DFT results

When ordered Ge$_{0.75}$Si$_{0.25}$O$_2$ in P2 (ε$_{biax}$ = -0.5% in the (001) plane) is calculated with r²SCAN, the mean electron mass is 0.29 m_e.
When a free-standing 2D crystal of Cd1 F2 (+1% in-plane biaxial strain) is calculated with r²SCAN, the mean electron mass is 0.54 m_e.
When ordered Ba$_{0.5}$Ca$_{0.5}$SnO$_3$ in Pm is calculated with DFT-LDA, the mean electron mass is 0.21 m_e.
We ran GGA-PBE on La1 Lu1 O3 in P-3m1 and found that its mean electron mass is 1.61 m_e.
When chloromagnesite (MgCl$_2$) is calculated with LDA+SOC, the mean electron mass is 0.36 m_e.
We ran vdW-DF-cx on ZrPCl in P-4m2 and found that its mean electron mass is 0.22 m_e.
We ran GGA-PBE on ordered Ga$_{0.5}$Al$_{0.5}$P in P3m1 (remark: doubtful: the k-points may have missed a band edge, or a crossing of bands) and found that its mean electron mass is 0.15 m_e.
When ordered Hf$_{0.5}$Ti$_{0.5}$GeO$_4$ in Pm (+2.4% strain along the [010] axis, no transverse cell relaxation) is calculated with GGA-PBE (remark: doubtful), the mean electron mass is 4.59 m_e.